First-principles data

## gas-phase ion-pair formation e⁻ + TeMeBr → TeBr⁻ + CH3⁺ + e⁻
PBE0-D3(BJ)//ωB97X-D3(BJ) results
remark: not checked against measurements
thermodynamic energy threshold E_thr at 0 K: 9.89 eV

## the gas-phase ion-pair formation e⁻ + MoSCl → MoS⁺ + Cl⁻ + e⁻
CCSD(T)//ωB97X-D3(BJ) results
remark: not checked against measurements; some of this molecule's thresholds have a large triples correction; spin-contaminated
thermodynamic energy threshold E_thr at 0 K: 8.23 eV

## gas-phase dissociative electron attachment e⁻ + (SiMe2OMe)2O → CH3OSi(CH3)OSi(CH3)2OCH3⁻ + CH3, parent molecule: 1,3-dimethoxytetramethyldisiloxane
B2GP-PLYP-D3(BJ)//ωB97X-D3(BJ) results
remark: not checked against measurements
thermodynamic energy threshold E_thr at 0 K: 2.80 eV

## gas-phase ion-pair formation e⁻ + InMeBr → InMe⁺ + Br⁻ + e⁻
B2GP-PLYP-D3(BJ)//ωB97X-D3(BJ) results
remark: not checked against measurements
thermodynamic energy threshold E_thr at 0 K: 6.33 eV

## dissociative ionization of gaseous MoI by electron impact to give Mo + I⁺ + 2 e⁻
B2GP-PLYP-D3(BJ)//ωB97X-D3(BJ) results
remark: not checked against measurements; includes a large, rough spin-orbit shift
thermodynamic energy threshold E_thr at 0 K: 13.00 eV

## gas-phase dipolar dissociation e⁻ + SbH2(SiH3) → SbH2⁻ + SiH3⁺ + e⁻
r2SCAN-D4//ωB97X-D3(BJ) results
remark: not checked against measurements
thermodynamic energy threshold E_thr at 0 K: 9.37 eV

## formation of rearranged SnCl2(OAc)⁻ and neutral Cl by DEA to SnCl3(OAc) in the gas phase
r2SCAN-D4//ωB97X-D3(BJ) results
remark: not checked against measurements
thermodynamic energy threshold E_thr at 0 K: -0.21 eV

## gas-phase dissociative electron attachment e⁻ + LaH(NHMe)2 → La(NHMe)2 + H⁻
B2GP-PLYP-D3(BJ)//ωB97X-D3(BJ) results
remark: not checked against measurements
thermodynamic energy threshold E_thr at 0 K: 2.28 eV